When a Ga atom (bonded to 4 O; 2.74 Å from the defect) at an O vacancy holding one H (charge +1; as H on metal; the missing O was bonded to 2 In and 2 Zn; nearest metals Zn at 1.8 Å, Zn at 1.8 Å, In at 2.6 Å, In at 2.7 Å and Ga at 2.8 Å) in amorphous InGaZnO4 (cooled at 270 K/ps) is calculated with r²SCAN (remark: not checked against measurements; a learned potential made the glass; without the cell's charged background, about 0.2 eV higher per unit of positive charge; with the core hole its sign may differ), the initial-state Ga 1s binding-energy shift (relative to its element's mean in the defect-free film) is 0.00 eV and the initial-state Ga 1s binding-energy shift (relative to the same atom without the defect) is 0.01 eV.